First-principles data

With r2SCAN + harmonic transition-state theory, we obtain for an O vacancy near the SiO2/4H-SiC interface on the polar basal-plane faces (3.1 Å into the amorphous SiO2 from interface 1, the Si face, (0001), of 4H-SiC against SiO2, total charge 0, reaction: Si-Si + NH3 → Si-NH2 + H-Si) (remark: one path at one site in one model; the bonds that change differ from those named; an end point may not be fully relaxed; the reactants have a lower arrangement; only H's modes are counted, with one too many at the saddle; no tunnelling; not checked against measurements) a kinetic isotope effect on the forward rate, hydrogen over deuterium (at 125 °C) of 1.5 and a kinetic isotope effect on the forward rate, hydrogen over deuterium (at 400 °C) of 1.2.
Calculations on the reaction Ba(NMe2)* + F* + HNMe2(g) → Ba(NMe2)2* + HF(g) at a top Ba atom (originally bonded to 7 F) on (111) BaF2 (1.48 nm² supercell) with ωB97M-V//r2SCAN+rVV10 (remark: not checked against measurements) yield a reaction energy of the ligand's uptake of 2.18 eV.
With r2SCAN+rVV10, we obtain for the etch step (*Ge)(*GeH)2Ge• + BCl3(g) → (*Ge)(*GeH)2GeCl + BCl2(g) (the dangling bond taking Cl from BCl3) on hydrogen-terminated germanium (110) with one Ge-H bond per top-layer atom (cell area 1.36 nm²) a zero-point correction to the activation barrier (from the adsorbed state) of -0.04 eV, a zero-point correction to the transition-state energy (relative to the separated reactants) of -0.03 eV, a zero-point correction to the adsorption energy before reaction of 0.01 eV and a zero-point correction to the reaction energy (from the separated reactants to the separated products) of -0.05 eV.
Calculations on an O atom (bonded to 3 In and 1 Zn; 3.95 Å from the defect) at an O vacancy holding one H (charge -1; as H on metal; the missing O was bonded to 4 In; nearest metals In at 1.9 Å, In at 2.0 Å, In at 2.3 Å, In at 2.9 Å and Zn at 3.7 Å) in amorphous In-Zn-O with In:Zn = 5:1 with HSE06 on r2SCAN geometries (remark: such values missed their lab check; a learned potential made the glass; it may ionize in a larger cell; metals trap two of the electrons, and in HSE06 such forms are almost never as stable as charge +1) yield a quadrupole coupling C_Q of ¹⁷O of 1.94 MHz.
Calculations on a W substitutional on La (W_La) in bixbyite lanthanum oxide (Wyckoff position 24d, coordinated by 6 O at an average distance of 2.45 Å) with DD-RSH-CAM (remark: this charge state isn't settled) yield a distance from the W atom to its nearest neighbour, O (charge -3) of 1.93 Å and a displacement of the W atom from the lattice site (charge -3) of 1.14 Å.
With harmonic transition-state theory on RPBE//rev-vdW-DF2, we obtain for the reaction Mo(N(CH3)2)3(NH3)* → Mo(HN(CH3)2)(N(CH3)2)2(NH2)* on Mo/N-terminated β-Mo2N(001) (remark: only an estimate, as no saddle converged; further bonds break past the saddle) a log10 of the forward rate constant in s⁻¹ (200 °C) of 1.9, a log10 of the forward rate constant in s⁻¹ (300 °C) of 3.9, a log10 of the forward rate constant in s⁻¹ (400 °C) of 5.2 and a log10 of the backward rate constant in s⁻¹ (300 °C) of -2.3.
Calculations on the reaction Ir(EtCp)(cod)* → Ir(cyclo[C(CHCH3)CHCHCHCH])(cod)* + H* on Ir(211) precovered with 7.7 CO per nm² (1.82 nm² cell, cod: 1,5-cyclooctadiene) with r2SCAN+rVV10//rev-vdW-DF2 (remark: the same calculation in rev-vdW-DF2 missed its lab check on clean surfaces' barriers; any barrier to entering the layer is left out) yield an energy of the transition state relative to the gas-phase reactant of -1.78 eV.
Calculations on the gas-phase oxidative addition RuCl2(CO)2 + CH4 → RuH(CH3)Cl2(CO)2 with ωB97M-V//ωB97X-D3(BJ) (remark: this method missed its lab check on activation energies; a lower saddle may exist) yield a transition-state enthalpy at 298 K (relative to the separated reactants, singlet path, step 1 of 2) of 14.0 kJ/mol.